We ran DFT-PBEsol on a neutral Te-on-Hg antisite (next to 2 S and 2 Te) in Hg2Zn2STe3 (Cm) (32-atom cell, from the pure elements) and found that its E_f is 1.41 eV.
When a neutral Sn-on-Mg antisite (next to 1 Ga, 10 Mg and 1 Sn) in Mg14GaSn (P-6m2) (32-atom cell, from the pure elements) is calculated with SG4 (remark: doubtful: it includes the strain energy of another functional's geometry), the E_f is -0.42 eV.
When neutral V_Mg in MgPb2S2Se (I4/mmm, #139) (relative to the pure elements, supercell of 30 atoms) is calculated with hybrid DFT (HSE06) (remark: doubtful: it includes the strain energy of another functional's geometry), the E_f is 4.12 eV.
We ran AM05 on neutral Pt_i in Mg12PtIn3 (P4/mmm, #123) (relative to the pure elements, supercell of 32 atoms) (remark: doubtful: it includes the strain energy of another functional's geometry) and found that its E_f is -0.35 eV.